transition-state theory on ωB97M-V//r2SCAN+rVV10 gives the reaction N-SiH2Cl* + N2H4 → N-SiH2(NHNH2)* + HCl (co-reactant's ligand exchange; following N-H* + SiH2Cl2 → N-SiH2Cl* + HCl; the grafted Si is bonded to one NH of the surface) on β-Si₃N₄(0001) surface with 6.0 NH₂/nm² and 6.0 NH/nm² (1.50 nm² cell) (remark: r2SCAN+rVV10 missed its lab check on barriers; the products lie above the transition state) a log10 of the surface reaction rate constant in s⁻¹, starting from the adsorbed state, at 300 °C of 6.0 and a log10 of the surface reaction rate constant in s⁻¹, starting from the adsorbed state, at 400 °C of 6.7. r2SCAN meta-GGA gives the 12 non-hydroxyl O atoms (those within 4 Å of the defect) at interstitial H (charge -1; as a hydroxyl; nearest metals Ga at 2.5 Å, Zn at 2.6 Å, Zn at 2.7 Å, In at 2.7 Å and Zn at 2.8 Å) in amorphous InGaZnO4 (cooled at 270 K/ps) (remark: not checked against measurements; a learned potential made the glass; it may ionize in a larger cell; metals trap two of the electrons, and in HSE06 such forms are almost never as stable as charge +1; includes a lasting rearrangement of the glass; without the cell's charged background, about 0.2 eV higher per unit of positive charge) an average initial-state O 1s core-level binding energy shift relative to the same atoms in the defect-free structure of -0.07 eV. r2SCAN ΔSCF predicts that the Fᵢ–Sn_Si complex in alpha-quartz SiO₂ (P3₂21, trigonal) (charge -1, atom: Sn with 4 O at 1.95 to 1.99 Å and 1 F at 1.99 Å, part of the defect) (remark: such values missed their lab check, which had only other elements) has a Sn 3d core-level shift with respect to Sn_Si in the 0 charge state of -1.67 eV, a Sn 3d BE shift due to initial-state effects, relative to the Sn-on-Si defect at q = 0 of -1.69 eV and a final-state relaxation contribution to the Sn 3d BE shift (reference: Sn on the Si sublattice at charge 0) of 0.02 eV. rev-vdW-DF2//r2SCAN+rVV10 gives the reaction O-H* + O-Hf(NMe2)3* → (O)2Hf(NMe2)2* + HNMe2 (later ligand exchange; following O-H* + Hf(NMe2)4 → O-Hf(NMe2)3* + HNMe2; the grafted Hf is bonded to one O and one OH of the surface) on amorphous HfO₂ with 6.7 OH groups per square nanometer (1.19 nm² cell) (remark: not checked against measurements; one patch of a glass that a learned potential made) a ΔE_rxn (separated products) of -0.17 eV, a ΔE_rxn (separated products, best site found) of -0.20 eV, an energy of reaction to the adsorbed products (desorption not included) of -0.72 eV and an energy of desorption of the gaseous product of 0.55 eV. RPBE-D3//r2SCAN+rVV10 gives adsorbed F₂ on a hydroxylated rutile SnO₂(110) slab with 4.7 terminal OH and 4.7 bridging OH per square nanometre (coverage 0.78 per nm², reacted: split into OHF (with OH from the surface, unbound) and F (on Sn), 1 F-F bond opened) (remark: not checked against measurements; depends on the slab's thickness; other products may be lower) an energy change on reactive adsorption of the gas-phase molecule (negative if exothermic) of -1.76 eV. transition-state theory on r2SCAN+rVV10 predicts that (cyclopentadienyl)tris(dimethylamido)hafnium adsorbed on a full inhibitor layer of methanethiol (bound by MeSH → CH3S* + ½ H2; 6.3 per nm²), less one molecule per cell, on bare Ru(0001) (1.57 nm² cell, gas at 10 Pa) (remark: not checked against measurements; with estimated vibrations) has a log10 of the equilibrium fractional coverage by the intact molecule at 250 °C, ignoring reactions of -8.6. PBEsol on HSE06 geometries gives a vacancy of Si next to interstitial O in diamond cubic Si (Fd-3m) (charge +1, spin 1/2, about C2v symmetry, nucleus: Si with 4 Si at 2.35 to 2.38 Å, 3.63 Å from the atom with the most spin, mean of 2 alike) (remark: another electronic state than HSE06's; the isotropic part lacks core polarization) an isotropic hyperfine interaction with the ²⁹Si nucleus of -5.09 MHz and an anisotropic ²⁹Si hyperfine constant b (A∥ = a + 2b) of -1.53 MHz. r2SCAN meta-GGA predicts that a Hf_Mo center in Mo (remark: the same calculation in PBEsol missed its lab check) has an Ω_rel of 4.1 Å3, a formation energy sensitivity to equibiaxial tensile strain in the (110) plane, ∂E_form/∂ε of -78 meV/% and a strain coefficient of the formation energy for uniaxial stress along [100], tension positive of -36 meV/%.